When gaseous Sn(OtBu) (name: (tert-butoxo)tin) is calculated with G0W0@ωB97X-D3(BJ)//ωB97X-D3(BJ) (remark: not checked against measurements), the negative of the energy of occupied level 7 relative to vacuum, counted from the highest, degenerate levels grouped is 12.4 eV, the negative of the energy of occupied level 8 relative to vacuum, counted from the highest, degenerate levels grouped is 13.1 eV, the negative of the energy of occupied level 9 relative to vacuum, counted from the highest, degenerate levels grouped is 13.6 eV, the negative of the energy of occupied level 10 relative to vacuum, counted from the highest, degenerate levels grouped is 14.1 eV, the negative of the energy of occupied level 11 relative to vacuum, counted from the highest, degenerate levels grouped is 14.3 eV and the negative of the energy of occupied level 12 relative to vacuum, counted from the highest, degenerate levels grouped is 15.4 eV.

We ran transition-state theory with Eckart tunneling on CCSD(T)//ωB97X-D3(BJ) on the gas-phase reaction Si(CH3)(NH2)3 + NH3 → Si(NH2)4 + CH4 (remark: the same calculation in ωB97M-V missed its lab check on rates) and found that its log10 of the high-pressure-limit rate constant (cm³ molecule⁻¹ s⁻¹) at 100 °C is -40.1, its log10 of the high-pressure-limit rate constant (cm³ molecule⁻¹ s⁻¹) at 200 °C is -34.7, its log10 of the high-pressure-limit rate constant (cm³ molecule⁻¹ s⁻¹) at 300 °C is -31.1 and its log10 of the high-pressure-limit rate constant (cm³ molecule⁻¹ s⁻¹) at 400 °C is -28.5.

We ran r²SCAN on a Zn atom (bonded to 4 O; 2.35 Å from the defect) at an O vacancy (charge +2; the missing O was bonded to 2 In and 2 Zn; nearest metals In at 2.1 Å, In at 2.2 Å, Zn at 2.4 Å, Zn at 2.7 Å and Zn at 3.3 Å) in amorphous In-Zn oxide (In:Zn = 1:1) (remark: such values missed their lab check; a learned potential made the glass) and found that its ⁶⁷Zn quadrupole coupling constant (C_Q) is -20.3 MHz and its asymmetry ηQ of the quadrupole coupling tensor is 0.77.

We ran r²SCAN on the N–Cu complex (N(O)–Cu(Zn)) in zinc oxide (charge 0, Cs symmetry, atom: the defect's N, with 1 Cu and 3 Zn as neighbours) and found that its Einstein wavenumber ν̃_E in the stiffest direction with the remaining atoms held fixed is 568 1/cm, its Einstein-oscillator wavenumber ν̃_E for one atom vibrating along its second-stiffest axis in an otherwise rigid lattice is 499 1/cm and its single-atom vibrational frequency in the softest direction with all other atoms frozen is 492 1/cm.

When S transport along the (11-24)/[1-100] symmetric tilt grain boundary in hexagonal close-packed Ru is calculated with r²SCAN (remark: this method missed its lab check), the Q ∥ [1-100] (incl. any defect formation) is 2.05 eV and the Q ∥ [22-4-3] (incl. any defect formation) is 1.96 eV.

When the MoO* → Mo* + O* step on Si-terminated Mo3Si(110) carrying a preadsorbed silicon density of 14.8 per nm² (simulation cell of 1.35 nm² in the surface plane) is calculated with optB88-vdW//rev-vdW-DF2 (remark: the same calculation in rev-vdW-DF2 missed its lab check on clean surfaces' barriers; the surface itself rearranges; an adsorbed state may be short-lived; the layer has a lower arrangement that the search missed; the barrier may be too high, as the path starts above the reactants' lowest state; the saddle has no imaginary mode on a rigid slab; a lower path, on which other bonds change too, may exist), the activation energy from the adsorbed reactant is 0.72 eV.

When the reaction Si-O + H2S → Si-SH + H-O of one molecule with one Si-O bond in amorphous SiO2 with one OH group to six Si (modelled as Si36O75H6) (mean over 3 typical bonds) is calculated with r2SCAN on r2SCAN+rVV10 geometries (remark: barely checked against measurements; the glass is a bond-switching model; probably about 0.2 eV too low, to judge by coupled cluster on molecules; at some sites the attacked bond doesn't fully break), the saddle-point energy (isolated molecule + pristine glass taken as zero) is 2.57 eV and the transition-state energy above the molecule's lowest state beside the bond is 2.38 eV.

When the vacancy–N complex (v(O)–N(O)) in theta-alumina (charge 0, spin 1/2, on the O site with 3 Al at a mean 1.83 Å and the O site with 4 Al at a mean 1.93 Å, about Cs symmetry, nucleus: N with 4 Al at 1.83 to 1.92 Å, part of the defect, 4.12 Å from the atom with the most spin) is calculated with r2SCAN on HSE06 geometries (remark: this charge is never the stable one; in a test radical the isotropic part was over 25% off the all-electron value), the isotropic part of the nitrogen-14 hyperfine tensor is 11.9 MHz and the ¹⁴N dipolar HFCC A_dip (A∥ = A_iso + 2A_dip) is 2.29 MHz.

We ran r2SCAN+rVV10 on a single Ag adatom at a close-packed step of Ir(100) and found that its shortest distance to an Ir atom at the bottom of the step is 2.78 angstrom, its Bader partial charge at the base of the step is 0.23 e and its magnitude of the Hirshfeld spin moment at the step's foot is 0.00 μ_B.

We ran r2SCAN on HSE06 geometries on the C–Al complex (C(O)–Al(Zr)) in monoclinic zirconia in P21/c (charge +2, spin 1/2, on the O site with 3 Zr at a mean 2.09 Å, about C1 symmetry, nucleus: Zr with 6 O at 2.02 to 2.29 Å and 1 C at 2.63 Å, 2.63 Å from the atom with the most spin) (remark: the isotropic part lacks core polarization; in a test radical the isotropic part was over 25% off the all-electron value) and found that its ⁹¹Zr dipolar hyperfine term T (A∥ = a_iso + 2T) is -7.64 MHz.

When TaBr5 adsorbed on the Al-terminated (110) face of Al3Ta after preadsorption of 5.0 C2H5 species per nm² (simulation cell of 1.4 nm² in the surface plane) is calculated with RPBE//rev-vdW-DF2 (remark: the same calculation in rev-vdW-DF2 missed its lab check on clean surfaces; it binds differently on the clean surface), the weakening of adsorption relative to the clean surface (positive if weaker) is 1.30 eV.

When gaseous FCO (name: fluoroformyl radical) is calculated with binary-encounter-Bethe (BEB) theory on G0W0 levels//ωB97X-D3(BJ) (remark: not checked against measurements), the k_ion (Maxwellian electrons, kBT = 2 eV) is 2.2e-17 m³/s, the k_ion (Maxwellian electrons, kBT = 3 eV) is 2.6e-16 m³/s, the k_ion (Maxwellian electrons, kBT = 5 eV) is 2.5e-15 m³/s and the k_ion (Maxwellian electrons, kBT = 10 eV) is 1.8e-14 m³/s.